At the scalar-relativistic r2SCAN level, an isolated pair of neutral S and Pd atoms (lowest electronic state found, classical scattering by the repulsive part of the potential, by centre-of-mass energy) (remark: not checked against measurements) shows a momentum-transfer cross section at 100 eV of 3.64 Å², a momentum-transfer cross section at 300 eV of 2.33 Å², a momentum-transfer cross section at 1000 eV of 1.23 Å² and a momentum-transfer cross section at 3000 eV of 0.596 Å².

At the DFT (r2SCAN) level, a Mn-on-Ga substitution in monoclinic Ga2O3 (in its lowest form at each charge) (remark: the supercell may bias an open shell's anisotropy; not checked against measurements) shows a rate of change of formation energy with (001) in-plane biaxial tensile strain at charge 0 of -20 meV/% and a strain derivative of the defect formation energy under uniaxial tension along [100], charge state 0 of 21 meV/%.

At the DD-PBE0 on HSE06 geometries level, H in an interstitial position complexed with a Ga monovacancy in cubic GaAs (charge 0, spin 1, about Cs symmetry, nucleus: As with 3 Ga at 2.44 to 2.47 Å, 3.68 Å from the atom with the most spin) (remark: the ground state is unsure) shows a spin density integrated over the atom's Voronoi cell of 0.194 electrons.

At the ωB97X-D3(BJ) level, the gas-phase protolysis Ir(acac)(CO)2 + HCl → IrCl(CO)2 + Hacac (Hacac: acetylacetone (enol), acac: acetylacetonate) shows an internuclear separation of the reacting Ir–O bond in the first reactant of 2.04 Å, a MBO of the reacting Ir–O bond in reactant 1 of 0.94, a Hirshfeld stockholder charge of the first reactant's iridium atom of 0.09 e, a separation between the H and Cl atoms of the second reactant's reacting bond of 1.28 Å and a BO_Mayer(H–Cl) of the reacting bond in reactant 2 of 0.99.

According to harmonic transition-state theory on r2SCAN+rVV10//rev-vdW-DF2, CC(O)CC(C)O* dissociation into CC(O)CCO* and C* on Mo(321) (remark: the same calculation in rev-vdW-DF2 missed its lab check on barriers) has a base-10 logarithm of the forward reaction rate constant in s⁻¹ at 200 °C of 1.1, a base-10 logarithm of the forward reaction rate constant in s⁻¹ at 300 °C of 3.3, a base-10 logarithm of the forward reaction rate constant in s⁻¹ at 400 °C of 4.8 and a log10 of the site-normalized backward rate constant in s⁻¹ at unit coverages, 300 °C of 1.8.

At the transition-state theory on rev-vdW-DF2//r2SCAN+rVV10 (no better than guessing on published processes) level, the initial uptake of triethylaluminium with no inhibitor on bare copper(111) versus amorphous SiO2, OH coverage 4.1 nm⁻² (precursor at 10 Pa) (remark: this method missed its lab check on sticking probabilities; first steps on ideal surfaces, not a film's selectivity; one patch of a glass that a learned potential made; the limits are for a further step that takes 1 s or no time; the slab has a lower form; this approach missed its lab check on selectivity; uptake on Cu(111) may be too high) shows a lower bound on the orders of magnitude by which uptake is faster on Cu(111) than on SiO2 at 150 °C of -2.9, a lower bound on the orders of magnitude by which uptake is faster on Cu(111) than on SiO2 at 250 °C of -3.3, a lower bound on the orders of magnitude by which uptake is faster on Cu(111) than on SiO2 at 350 °C of -3.5, an upper estimate of log10 of the uptake rate on Cu(111) relative to SiO2 at 150 °C of 0.0, an upper estimate of log10 of the uptake rate on Cu(111) relative to SiO2 at 250 °C of 0.0 and an upper estimate of log10 of the uptake rate on Cu(111) relative to SiO2 at 350 °C of 0.0.

At the r2SCAN+rVV10 level, S-doped Janus 2H-MoSSe monolayer, S on the Mo sublattice, free-standing (remark: such values missed their lab check) shows a trap level Et − Ev (+/0) of 0.05 eV, a donor ionization energy (+/0) of 1.62 eV, a (+1/0) charge transition level relative to the vacuum level of -5.83 eV, an acceptor ionization energy (0/-) of 1.25 eV, a trap depth Ec − Et (0/-) of 0.42 eV and a (0/-1) charge transition level relative to the vacuum level of -4.63 eV.

At the RPBE//r2SCAN+rVV10 level, the reaction N-H* + SiMe3(NHSiMe3) → N-SiMe3* + SiMe3(NH2) (first ligand exchange) on β-Si3N4(0001) surface with 6.0 NH2/nm² and 6.0 NH/nm² (1.50 nm² cell) (remark: r2SCAN+rVV10 missed its lab check on barriers) shows a transition-state energy relative to the adsorbed state of 2.57 eV, a ΔE‡ measured from the infinitely separated reactants of 2.98 eV, an Eb,rev referenced to the adsorbed products of 2.43 eV and an overall reaction barrier, maximum energy rise from any state to a subsequent state, including product desorption of 2.98 eV.

At the scalar-relativistic r2SCAN level, a neutral Co atom interacting with a neutral Zr atom in vacuum (lowest electronic state found, head-on collision, by centre-of-mass energy) (remark: not checked against measurements; r2SCAN's free Co atom has a configuration that isn't the lowest in CCSD(T); r2SCAN's free Zr atom has a configuration that isn't the lowest in CCSD(T)) shows a r_min at 1 eV of 1.548 Å, a r_min at 3 eV of 1.491 Å, a r_min at 10 eV of 1.371 Å, a r_min at 30 eV of 1.208 Å and a r_min at 100 eV of 0.993 Å.

At the DFT (r2SCAN) level, an ordered alloy with Al substituting for 1 of 16 Si atoms in Si (space group Fd-3m, #227) (neutral Si15Al cell of symmetry F-43m, in shear on (111) along [11-2], other stresses relaxed) shows a deformation energy (21% strain in shear) of 110.1 meV atom⁻¹, a deformation energy (24.5% strain in shear) of 144.8 meV atom⁻¹, a deformation energy (28% strain in shear) of 181.2 meV atom⁻¹, a deformation energy (31.5% strain in shear) of 219.2 meV atom⁻¹, a deformation energy (35% strain in shear) of 258.5 meV atom⁻¹ and a deformation energy (38.5% strain in shear) of 297.3 meV atom⁻¹.

According to r2SCAN+rVV10//rev-vdW-DF2, the elementary step CH3Cl* → CH3* + Cl* on the Ru/Si-terminated (110) surface of RuSi in the CsCl structure type (remark: not checked against measurements) has a surface reaction energy ΔE, each adsorbate in its own cell of -0.50 eV.

At the CCSD(T)//ωB97X-D3(BJ) level, the gas-phase ion-pair formation e⁻ + C3H6 → allyl⁺ + H⁻ + e⁻ (parent molecule: propene, allyl: allyl radical) (remark: not checked against measurements) shows a 0 K thermochemical threshold energy of 11.09 eV.

According to r2SCAN on PBEsol geometries, Rh on Cu's site at the 1/2⟨110⟩ edge dislocation in Cu (space group Fm-3m) (Burgers vector 1/2⟨110⟩, line along ⟨112⟩, glide plane (111), one defect per 8.7 Å of line) (remark: this method missed its lab check) has a defect–dislocation binding energy, positive for attraction of 0.09 eV.

At the DFT-PBEsol level, rock salt Al0.83Sc0.17N with Lu on 16.7% of the cation sites (stress-free, one quasi-random Al32Sc8Lu8N48 cell) (remark: not checked against measurements) shows an a lattice parameter of 4.267 Å.

At the r2SCAN-D4//ωB97X-D3(BJ) level, the gas-phase dissociative ionization e⁻ + ZnMe(OAc) → Zn(OAc)⁺ + CH3 + 2 e⁻ (remark: not checked against measurements) shows a 0 K thermochemical threshold energy of 11.01 eV.

According to r2SCAN+rVV10//rev-vdW-DF2, CH3F/TiN(100) with mixed N/Ti termination (remark: the same calculation in rev-vdW-DF2 missed its lab check on binding energies) has a Gibbs adsorption energy within the harmonic approximation at 200 °C and 10 Pa of 0.58 eV, a Gibbs adsorption energy within the harmonic approximation at 300 °C and 10 Pa of 0.78 eV and a Gibbs adsorption energy within the harmonic approximation at 400 °C and 10 Pa of 0.99 eV.

At the HSE06-D3(BJ)//r2SCAN+rVV10 level, the reaction WF6 → WF5* + F* at a full inhibitor layer of bis(dimethylamino)dimethylsilane (bound by SiMe2(NMe2)2 + H* → SiC4H12N* + C2H7N; 2.1 per nm²), less one molecule per cell, on amorphous SiO2 with 4.1×10¹⁴ OH/cm² (1.45 nm² cell) (remark: not checked against measurements; a product has no bond to the surface, and might desorb; one patch of a glass that a learned potential made; the reference layer relaxed to a lower form; the slab has a lower form) shows a reaction energy to the adsorbed products, relative to the separated reactants of -0.97 eV.

At the DFT (LDA) level, wurtzite-type AlN with gallium substituted on 50% of the cation sites (stress-free, one quasi-random Al24Ga24N48 cell) shows a c-axis longitudinal acoustic velocity with piezoelectric stiffening of 9.24 km s⁻¹.

At the PBE0-D3(BJ)/SMD//B3LYP-D4 with no outer waters level, the aqueous equilibrium [Fe(H2O)6]³⁺ + C5HF6O2⁻ ⇌ [Fe(C5HF6O2)(H2O)4]²⁺ + 2 H2O (ligand, in any protonation state: hexafluoroacetylacetonate) (remark: the same calculation in ωB97M-V/SMD missed its lab check; the method's mean absolute error on like measurements is 8.8 log units) shows a log₁₀ K_bind (25 °C) of 13.0.

According to HSE06 ΔSCF on r2SCAN+rVV10 geometries, an F atom (bonded to C; one of 2 alike) of intact adsorbed CHF3 on clean α-Al2O3(0001) (coverage 0.73 per nm²) (remark: its lab check passed, but had no case like this) has a F 1s BE (vs. E_vac of the adsorbate-free surface, one-point calibration to experiment) of 694.41 eV.

According to hybrid DFT (HSE06), a B-on-Al substitution in wurtzite AlN (space group P6_3mc, #186) (in its lowest form at each charge) (remark: not checked against measurements) has a hydrostatic strain-induced shift in formation energy for charge state q = +1 at ΔV/V = -1.5%, with EF at the valence band maximum of -96 meV, a hydrostatic strain-induced shift in formation energy for charge state q = +1 at ΔV/V = +1.5%, with EF at the valence band maximum of 90 meV, an E_form(ε_biax = -2%) − E_form(ε_biax = 0), (001) plane, q = +1, EF = EV of -349 meV, an E_form(ε_biax = +2%) − E_form(ε_biax = 0), (001) plane, q = +1, EF = EV of 286 meV, a formation energy at -1% strain under [100] uniaxial stress relative to the unstrained crystal, charge state +1, energetically most favourable orientation, Fermi level at the valence band maximum of -111 meV and a formation energy at +1% strain under [100] uniaxial stress relative to the unstrained crystal, charge state +1, energetically most favourable orientation, Fermi level at the valence band maximum of 30 meV.

At the DFT-PBEsol level, cation–anion codoped Pca2₁ Hf0.5Zr0.5O2 (Nb on 6.25% of cation sites, N on 3.12% of anion sites) (stress-free, one quasi-random Hf15Zr15Nb2O62N2 cell, lowest unconstrained path found for polarization reversal in 32 formula units) (remark: not checked against measurements) shows an activation barrier for ferroelectric switching of 49.6 meV per formula unit.

At the RPBE//rev-vdW-DF2 level, scission of Pt(CH3)2* into Pt(CH2)(CH3)* and H* on the (011) face of PtSi terminated by Si (axes b < a < c) (remark: this method puts whole depositions too far uphill; a pose with a barely broken bond is lower) shows a surface reaction energy ΔE, each adsorbate in its own cell of 0.09 eV.

According to DFT (r2SCAN), C in an interstitial position in hafnon (HfSiO4) has a Q_Bader(C), q = +4 of 2.31 e, a Q_Bader(C), q = +2 of 1.10 e, a Q_Bader(C), q = 0 of -0.13 e, a Q_Bader(C), q = -1 of -0.80 e and a Q_Bader(C), q = -2 of -1.32 e.